Calculated properties

Task: estimate the r²SCAN result for HfFe5 [F-43m] (+3.6% uniaxial strain along [110]).
Answer: lowest zone-center optical phonon frequency (negative if imaginary) 145.8 1/cm

Task: estimate the HSE06+D3 result for CH3Cl [Cmc21, orthorhombic] (under 3 GPa).
Answer: calculated E_g (direct) 7.512 eV

Task: estimate the optB88-vdW result for Pt2Au [I4/mmm, tetragonal].
Answer: volume 16.5 Å3/atom

Task: estimate the PET-OMAD-S+D3(BJ) (machine-learned potential) result for GaOF [R3m] (at 6 GPa).
Answer: volume 10.3 Å3/atom